{"formula": "orthorhombic CsBiO2", "sg": "#57", "xc": "r2SCAN+rVV10", "density [g cm⁻³]": 6.50, "energy relative to competing phases [meV/atom]": 43, "energy of cohesion [eV atom⁻¹]": 3.72}
{"formula": "tetragonal PrPd2Bi2", "sg": "#129", "xc": "DFT (r2SCAN)", "volume per atom [A^3/atom]": 24.7}